crystal  symmetry  method  result
Y3Sc2AlN6  P4/mmm  r²SCAN  volume 13 Å³/atom
KTlAg4Nb2S8  Pm  HSE  theoretical band gap 2.7 eV
ZrTiSn intermetallic  P4/nmm, No. 129  r²SCAN  resistivity at 300 K 46 μΩ cm
Y2ScRh3Ni3In3  Imm2, No. 44  optB88-vdW  theoretical band gap 0.0 eV